crystal & space group & system & theory & remark & result & lab value \\
\hline
delta′-NbN & P63/mmc & - & DFT-PBEsol & without LO-TO splitting & highest optical phonon frequency at Γ 661 1/cm & - \\
In2CdF4 & I4/mmm & +2.4% biaxial strain in the (001) plane & rVV10 & - & min. optical phonon freq. at Γ (imag. as negative) 51.17 1/cm & - \\
GaGe3C3N & Pm & on the lattice of GaSi3C3N & DFT-PBEsol & - & static εr 10.1 & - \\
2H-SnS2 & P-3m1 & - & DFT (LDA) & doubtful: it relaxed to a cell whose proportions differ from the given one's by over 8% & mean atomic volume 21.6 Å³/atom & - \\
Sn2PbSi5 & P-42m & -0.75% uniaxial strain along [001] & DFT-HSE06 & - & theoretical min. direct gap 0.475 eV; energy relative to the unstrained structure 0.389 meV per atom; uniaxial stress σ (positive in tension) -0.639 GPa & - \\
Mg6In2C & P4/mmm & - & DFT-PBEsol & - & E_form 0.00 eV atom⁻¹ & - \\
HfZr5Ga3N3 & Cm & - & DFT-PBEsol & - & E_form -1.25 eV atom⁻¹ & - \\
RbClF2 & R-3m & - & DFT-PBEsol & - & static εr 6.1 & - \\
LaZnSi & P4/nmm & - & HISS & - & theoretical VBM–CBM gap 0.00 eV & - \\
ZnAs2 & I4122 & - & DFT-PBEsol & - & theoretical min. direct gap 0.637 eV & ZnAs2 (P21/c): band gap = 0.92 eV \\
B2CO & I-42d & at 5 GPa & SevenNet-l3i5 (machine-learned potential) & - & mean atomic volume 6.1 Å³/atom & - \\
YAl2N3 & Cmc21 & - & PET-OMAD-S (machine-learned potential) & - & mean atomic volume 12.4 Å³/atom & - \\